{"compound": "substitutional B at the Ti site 0.2 Å below the Si/Ti-terminated Ti5Si3(0001) surface", "system": "B moves off-site on relaxation", "method": "RPBE on rescaled rev-vdW-DF2 geometries", "remark": "the same calculation in rev-vdW-DF2 missed its lab check on pure metals", "substitution energy of B for Ti (B referenced to gas-phase BH3 minus 3/2 H2, Ti to solid Ti) [eV]": 0.72, "ΔE_seg (this site minus the equivalent site at 5.1 Å depth) [eV]": -1.56}
{"compound": "CH adsorbed on Si-terminated ZrSi2(021) (axes c < a < b)", "method": "rev-vdW-DF2", "remark": "this method missed its lab check", "ΔE_form (ref. CH4(g) and H2(g)) [eV]": 0.69}
{"compound": "amorphous In-Ga oxide (In:Ga = 1:5)", "system": "O atom (bonded to 3 Ga at 1.85 to 1.98 Å) (the higher in coupling of 2 such), defect-free, quenched sample 1", "method": "r2SCAN", "remark": "such values missed their lab check; a learned potential made the glass", "nuclear quadrupole coupling constant C_Q of ¹⁷O [MHz]": 5.86, "EFG asymmetry parameter η": 0.55}
{"compound": "gas-phase fragmentation of the CF2Cl⁻ anion to CF2⁻ and atomic chlorine", "method": "ωB97M-V//ωB97X-D3(BJ)", "remark": "not checked against measurements", "dissociation energy (T = 0 K) [eV]": 3.94}
{"compound": "Pt(MeCp)Me3 adsorbed on Mo(110), with half a layer of O in threefold hollows (2×1)", "system": "not dissociated, surface concentration 0.89E14 cm-2", "method": "r2SCAN+rVV10", "remark": "not checked against measurements", "electronic adsorption energy ΔE_ads, exothermic negative [eV]": -1.02}
{"compound": "pyrrole adsorbed on α-quartz SiO2(0001) with 9.7 geminal silanols per nm²", "system": "not dissociated, surface concentration 0.70E14 cm-2", "method": "HSE06-D3//r2SCAN+rVV10", "remark": "the same calculation in r2SCAN+rVV10 missed its lab check", "electronic adsorption energy ΔE_ads, exothermic negative [eV]": -0.51}
{"compound": "the reaction NH2* + NH* → NH3* + N* on N-terminated ε-TaN(10-11)", "method": "r2SCAN+rVV10//rev-vdW-DF2", "remark": "the same calculation in rev-vdW-DF2 missed its lab check", "activation energy relative to the separately adsorbed reactants [eV]": 1.53}
{"compound": "Si(100)-(2×1) with one Si–NH2 and one Si–H per dimer and all Si–NH2 sites along the same edge of the row", "system": "butanethiol adsorbed, simulation cell cross-section 1.18 nm²", "method": "r2SCAN+rVV10", "nearest-neighbor distance from the molecule's S to surface H [angstrom]": 2.74}
{"compound": "the gas-phase ion-pair formation e⁻ + MoBr(CO)3 → MoBr(CO)2⁻ + CO⁺ + e⁻", "method": "B2GP-PLYP-D3(BJ)//ωB97X-D3(BJ)", "remark": "not checked against measurements", "thermochemical onset at 0 K [eV]": 13.41}
{"compound": "initially bare bixbyite In2O3(111), after replacing 3.4 O per nm² by S", "system": "1.78 nm² cell", "method": "r2SCAN+rVV10", "ΔV_vac relative to the unmodified surface, referenced to the bulk-like potential in the slab interior [eV]": 0.63}
{"compound": "GaInO₄Zn", "space_group": "#10", "system": "technetium-on-gallium substitution, cation-ordered structure, total magnetic moment 1 μB for q = +3 and 2 μB for q = +2", "method": "r2SCAN", "remark": "one charge would lose its carrier to a band; such barriers missed their lab check, and real ones can be far lower", "classical thermal barrier for hole capture from the 1D configuration-coordinate model, starting charge state +2 [eV]": 0.33}
{"compound": "amorphous ternary oxide containing gallium and zinc in a mole ratio of 1 to 1", "system": "Zn atom (bonded to 4 O; 2.27 Å from the defect) at interstitial H (charge -1; as a hydroxyl; nearest metals Zn at 2.3 Å, Ga at 2.3 Å, Ga at 2.5 Å, Ga at 3.2 Å and Zn at 3.3 Å)", "method": "r2SCAN", "remark": "not checked against measurements; a learned potential made the glass; it may ionize in a larger cell; metals trap two of the electrons, and in HSE06 such forms are almost never as stable as charge +1; includes a lasting rearrangement of the glass; without the cell's charged background, about 0.2 eV higher per unit of positive charge; with the core hole its sign may differ", "initial-state Zn 1s core-level binding energy shift relative to the Zn average in the defect-free film [eV]": -0.01, "initial-state zinc 1s core-electron binding energy minus that of the same atom without the defect [eV]": 0.73}
{"compound": "formation of neutral [AlCl2(OH)(H2O)3] and H⁺ from the [AlCl2(H2O)4]⁺ cation in water", "method": "ωB97M-V/C-PCM//B3LYP-D4 with no outer waters and a literature proton hydration energy", "remark": "the same calculation in ωB97M-V/SMD missed its lab check; a structure keeps a stray imaginary mode", "negative base-10 logarithm of the acid dissociation constant at 25 °C": -1.1}
{"compound": "gas-phase dissociation Zn(nPr) → Zn + nPr", "method": "B2GP-PLYP-D3(BJ)//ωB97X-D3(BJ)", "remark": "not checked against measurements", "energy required to break the bond at T = 0 K [eV]": 0.47}
{"compound": "one H2O molecule on free-standing monolayer h-BN with a ten-atom hole (two fused rings) whose 8 rim atoms each carry one H", "system": "the relaxed defect's two sides differ, and one is called the upper", "method": "RPBE-D3(0) on r2SCAN+rVV10 geometries", "remark": "r2SCAN+rVV10 missed its lab check on the few such cases measured; bonds of the sheet break open; the molecule pulls one of the sheet's atoms from its place; H2 comes free of the sheet; one such state, which may not be the lowest", "energy relative to the free gas (dissociated) [eV]": -0.88}
{"compound": "(-111)-oriented monoclinic HfO2 after surface hydroxylation (2.3 × 10¹⁴ terminal and 2.3 × 10¹⁴ bridging OH groups/cm²)", "system": "surface O atom (bonded to 2 Hf, and to C of the adsorbate; 0.7 Å below the adsorbate-free surface's top heavy atom) beside intact adsorbed W(CO)6, θ = 0.76 nm⁻²", "method": "r2SCAN+rVV10", "remark": "a bond of the surface opens", "minimum bond distance r_min(O–Hf) [angstrom]": 2.11, "largest bond length d(O–Hf) [angstrom]": 2.28, "substrate–adsorbate bond distance d(O–C) [angstrom]": 1.32}
{"compound": "L12 PbPd3", "system": "cell and coordinates from the r²SCAN meta-GGA", "method": "LAK", "ballistic conductance per unit area across the (001) plane [×10¹⁵ S/m²]": 0.134, "ballistic conductance per unit area across the (110) plane [×10¹⁵ S/m²]": 0.141, "ballistic conductance per unit area across the (111) plane [×10¹⁵ S/m²]": 0.142}
{"compound": "gas-phase dissociative ionization e⁻ + SnHEt → SnH + C2H5⁺ + 2 e⁻", "method": "PBE0-D3(BJ)//ωB97X-D3(BJ)", "remark": "not checked against measurements", "thermochemical onset at 0 K [eV]": 10.20}
{"compound": "gaseous BiS", "system": "name: bismuth monosulfide", "method": "ωB97M-V//ωB97X-D3(BJ)", "E(cation, optimized) − E(cation, neutral geometry) [eV]": -0.06, "energy of the optimised anion relative to the vertically formed anion [eV]": -0.13}
{"compound": "gas-phase dissociative electron attachment e⁻ + HfCp(OH) → Hf(OH) + Cp⁻", "method": "CCSD(T)//ωB97X-D3(BJ)", "remark": "not checked against measurements", "thermochemical onset at 0 K [eV]": 2.46}
{"compound": "10-cation-layer unsupported (001) slab of anatase TiO2 (space group I41/amd)", "system": "no adsorbates", "method": "one-shot HSE06 on r2SCAN+rVV10 orbitals and geometries", "remark": "not checked against measurements; these methods wrongly put other TiO2 phases below rutile", "E − E_bulk(rutile, P42/mnm) [meV per cation]": 102.1, "bulk energy of the corresponding polymorph with respect to rutile (P42/mnm) [meV per cation]": -90.5}
{"compound": "HfO2 (polar orthorhombic Pca2₁) doped with Gd on 12.5% of the cation sublattice and charge-balanced by vacancies on 3.12% of O sites", "system": "at zero stress, single quasirandom Hf28Gd4O62 supercell without domain walls, tensor axes: 1 long axis, 3 along P (P = 0 in fluorite)", "method": "HSE06", "remark": "not checked against measurements", "second-order elastic constant C44 [GPa]": 80, "second-order elastic constant C55 [GPa]": 58, "second-order elastic constant C66 [GPa]": 102}
{"compound": "polar orthorhombic (Pca21) ZrO2 with Ce on 12.5% of the cation sites", "system": "stress-free, one quasi-random Zr28Ce4O64 cell, single domain, axis 1 the long one and 3 along the polarization as counted from fluorite", "method": "PBEsol", "remark": "not checked against measurements", "piezoelectric tensor component e33 [C/m²]": -1.67, "piezoelectric tensor component e31 [C/m²]": -1.27, "piezoelectric tensor component e32 [C/m²]": -1.63, "piezoelectric tensor component e15 [C/m²]": -0.15, "piezoelectric tensor component e24 [C/m²]": 0.78}
{"compound": "Mo-substitutional N in freestanding ML MoSi2N4", "method": "HSE06", "remark": "not checked against measurements", "formation energy when neutral (from N2 gas and bcc Mo) [eV]": 10.91}